Computed values

Calculations on CoFeF6 (P-1) with hybrid DFT (HSE06) yield an electronic part of the relative permittivity (ε_el) of 2.78, a refractive index (RI) of 1.67, a linear birefringence of 0.042, a normal-incidence reflectance below the band gap of 0.063 and an electronic dipole polarizability of 8.80 Å³ per formula unit.

Calculations on Sr3Mo2N6 (Imm2) with DFT (r2SCAN) yield an electronic part of the relative permittivity (ε_el) of 6.39, an ionic dielectric constant of 9.93, a refractive index (RI) of 2.53, a linear birefringence of 0.522, a normal-incidence reflectance below the band gap of 0.188 and an electronic dipole polarizability of 27.0 Å³ per formula unit.

Calculations on LiGaCl3 (No. 62) with hybrid DFT (HSE06) yield an electronic part of the relative permittivity (ε_el) of 3.07, a refractive index (RI) of 1.75, a linear birefringence of 0.007, a normal-incidence reflectance below the band gap of 0.075 and an electronic dipole polarizability of 11.0 Å³ per formula unit.

With hybrid DFT (HSE06), we obtain for CaInGaF6 (No. 149) an electronic part of the relative permittivity (ε_el) of 2.32, a refractive index (RI) of 1.52, a linear birefringence of 0.006, a normal-incidence reflectance below the band gap of 0.043 and an electronic dipole polarizability of 11.4 Å³ per formula unit.

Calculations on Nd2SiO4Se (No. 57) with hybrid DFT (HSE06) yield an electronic part of the relative permittivity (ε_el) of 4.66, a refractive index (RI) of 2.16, a linear birefringence of 0.002, a normal-incidence reflectance below the band gap of 0.135 and an electronic dipole polarizability of 16.2 Å³ per formula unit.

Calculations on Ba3Ti2O7 (No. 139) with hybrid DFT (HSE06) yield an electronic part of the relative permittivity (ε_el) of 4.68, a refractive index (RI) of 2.16, a linear birefringence of 0.033, a normal-incidence reflectance below the band gap of 0.135 and an electronic dipole polarizability of 22.5 Å³ per formula unit.

With hybrid DFT (HSE06), we obtain for Ca4MgTe5 (R-3m) an electronic part of the relative permittivity (ε_el) of 6.12, a refractive index (RI) of 2.47, a linear birefringence of 0.003, a normal-incidence reflectance below the band gap of 0.180 and an electronic dipole polarizability of 46.3 Å³ per formula unit.

Calculations on AuIn5S8 (No. 216) with hybrid DFT (HSE06) yield an electronic part of the relative permittivity (ε_el) of 7.28, a refractive index (RI) of 2.70, a linear birefringence of 0.000, a normal-incidence reflectance below the band gap of 0.211 and an electronic dipole polarizability of 51.7 Å³ per formula unit.

As measured, Al2SiO5 (Pnma) has a refractive index of 1.67 (sillimanite, mean over the principal directions) and a size of the birefringence of 0.022 (sillimanite, single crystal, at 589 nm). Calculations on sillimanite (Al2SiO5) with hybrid DFT (HSE06) yield an electronic part of the relative permittivity (ε_el) of 2.70, a refractive index (RI) of 1.64, a linear birefringence of 0.019, a normal-incidence reflectance below the band gap of 0.059 and an electronic dipole polarizability of 7.16 Å³ per formula unit.

Calculations on MgMnO(PO4) (No. 9) with r2SCAN+U and HSE06 yield an electronic part of the relative permittivity (ε_el) of 3.43, an ionic dielectric constant of 5.87, a refractive index (RI) of 1.85, a linear birefringence of 0.274, a normal-incidence reflectance below the band gap of 0.089 and an electronic dipole polarizability of 9.31 Å³ per formula unit.

Calculations on delafossite CuInO2 with DFT (r2SCAN) yield an electronic part of the relative permittivity (ε_el) of 4.99, an ionic dielectric constant of 3.23, a refractive index (RI) of 2.23, a linear birefringence of 0.203, a normal-incidence reflectance below the band gap of 0.146 and an electronic dipole polarizability of 7.45 Å³ per formula unit.

With r2SCAN and r2SCAN+rVV10, we obtain for AgInGeSe4 (No. 82) an electronic part of the relative permittivity (ε_el) of 7.09, an ionic dielectric constant of 2.94, a refractive index (RI) of 2.66, a linear birefringence of 0.023, a normal-incidence reflectance below the band gap of 0.206 and an electronic dipole polarizability of 30.6 Å³ per formula unit.

With hybrid DFT (HSE06), we obtain for Tl3Ga9O2S13 (No. 174) an electronic part of the relative permittivity (ε_el) of 5.27, a refractive index (RI) of 2.29, a linear birefringence of 0.012, a normal-incidence reflectance below the band gap of 0.154 and an electronic dipole polarizability of 84.0 Å³ per formula unit.

With r2SCAN+U+rVV10 and HSE06, we obtain for Mn(H2PO4)2·2H2O (No. 14) an electronic part of the relative permittivity (ε_el) of 2.41, an ionic dielectric constant of 3.10, a refractive index (RI) of 1.55, a linear birefringence of 0.069, a normal-incidence reflectance below the band gap of 0.047 and an electronic dipole polarizability of 14.6 Å³ per formula unit.

With hybrid DFT (HSE06), we obtain for CaSiN2 (No. 122) an electronic part of the relative permittivity (ε_el) of 4.45, a refractive index (RI) of 2.11, a linear birefringence of 0.024, a normal-incidence reflectance below the band gap of 0.127 and an electronic dipole polarizability of 6.12 Å³ per formula unit.

Calculations on Lu2CuB4O10 (No. 14) with hybrid DFT (HSE06) yield an electronic part of the relative permittivity (ε_el) of 3.48, a refractive index (RI) of 1.87, a linear birefringence of 0.053, a normal-incidence reflectance below the band gap of 0.091 and an electronic dipole polarizability of 16.2 Å³ per formula unit.